Zr3Ir2RhGa3 in P-62m, (10-10) surface, 6.2 Å film by HISS → work function Φ 3.7 eV
rhombohedral Ge4SSeTe2 in R3m, rhombohedral, neutral Te-site vacancy (site 1 of 2), 32-atom cell, from the pure elements by rev-vdW-DF2 (remark: doubtful: it includes the strain energy of another functional's geometry) → energy of formation 2.7 eV
tetragonal ZrRhPdAl in I-4m2, tetragonal, (100) slab, 4.1 Å film by r2SCAN → work function Φ 3.5 eV
orthorhombic ZnVO3 in Pnma, orthorhombic, (100) slab, 7.7 Å film by PBEsol → surface energy σ 0.9 J/m2
ceria (ceric oxide), (110) slab, 9.5 Å film by PBEsol+D3(BJ)+U (remark: doubtful: it includes the strain energy of another functional's geometry) → surface energy σ 1.7 J/m2; vs expt.: CeO2 (Fm-3m): mean surface energy 0.86 J/m² (surface enthalpy, hydrated surface, averaged over facets, calorimetry on nanoparticles)
orthorhombic Au5Cu3 in Cmmm, orthorhombic, Ni substitutional on Au (site 1 of 3), 1 in 20 by PBEsol → substitutional energy 0.1 eV
trigonal Pd2In3 in P-3m1, trigonal, (11-20) slab, 6.8 Å film by SCAN+rVV10 (remark: doubtful) → DOS near E_F (about ±0.2 eV) 0.377 states/eV per atom
orthorhombic ScHfAg in Pnma, orthorhombic, (010) slab, 9.5 Å film by HSE06 (remark: doubtful: it includes the strain energy of another functional's geometry) → surface energy σ 1.5 J/m2